First-principles data

| Compound | Space group | Method | Result |
|---|---|---|---|
| AgMg3Pd12 | P4/mmm, #123 | r2SCAN meta-GGA | plasma frequency 5.20 eV; rms Fermi velocity 4.05 ×10⁵ m/s; resistivity times mean free path 9.24 ×10⁻¹⁶ Ω m²; lowest plasma frequency 5.03 eV; highest plasma frequency 5.29 eV; resistivity times mean free path along best axis 9.01 ×10⁻¹⁶ Ω m² |
| CuCoMn4S8 | F-43m | r2SCAN meta-GGA | plasma frequency 2.04 eV; rms Fermi velocity 3.08 ×10⁵ m/s; resistivity times mean free path 41.1 ×10⁻¹⁶ Ω m²; spin polarisation of current 100 % |
| Al2NiPd3Zr2 | P3m1, #156 | r2SCAN meta-GGA | plasma frequency 4.35 eV; rms Fermi velocity 4.17 ×10⁵ m/s; resistivity times mean free path 11.7 ×10⁻¹⁶ Ω m²; lowest plasma frequency 3.45 eV; highest plasma frequency 4.74 eV; resistivity times mean free path along best axis 10.2 ×10⁻¹⁶ Ω m² |
| Au4Ta | I4/mmm, #139 | r2SCAN meta-GGA | plasma frequency 6.50 eV; rms Fermi velocity 8.45 ×10⁵ m/s; resistivity times mean free path 10.1 ×10⁻¹⁶ Ω m²; lowest plasma frequency 5.50 eV; highest plasma frequency 6.94 eV; resistivity times mean free path along best axis 8.99 ×10⁻¹⁶ Ω m² |
| C22H12Br4FeO2S16 | P1 | r2SCAN+rVV10 | plasma frequency 0.65 eV; rms Fermi velocity 1.47 ×10⁵ m/s; resistivity times mean free path 211 ×10⁻¹⁶ Ω m²; lowest plasma frequency 0.04 eV; highest plasma frequency 1.09 eV; resistivity times mean free path along best axis 79.4 ×10⁻¹⁶ Ω m² |
| Rh4SnAs3 | Imm2 | r2SCAN meta-GGA | plasma frequency 3.14 eV; rms Fermi velocity 4.13 ×10⁵ m/s; resistivity times mean free path 23.2 ×10⁻¹⁶ Ω m²; lowest plasma frequency 2.88 eV; highest plasma frequency 3.50 eV; resistivity times mean free path along best axis 19.0 ×10⁻¹⁶ Ω m² |
| CuMnSTe | R3m, #160 | r2SCAN meta-GGA | plasma frequency 2.78 eV; rms Fermi velocity 3.69 ×10⁵ m/s; resistivity times mean free path 25.6 ×10⁻¹⁶ Ω m²; lowest plasma frequency 1.83 eV; highest plasma frequency 3.15 eV; resistivity times mean free path along best axis 20.2 ×10⁻¹⁶ Ω m² |
| MgPd2Sc4Zn | R-3m, #166 | r2SCAN meta-GGA | plasma frequency 3.54 eV; rms Fermi velocity 3.78 ×10⁵ m/s; resistivity times mean free path 15.6 ×10⁻¹⁶ Ω m²; lowest plasma frequency 3.43 eV; highest plasma frequency 3.60 eV; resistivity times mean free path along best axis 15.2 ×10⁻¹⁶ Ω m² |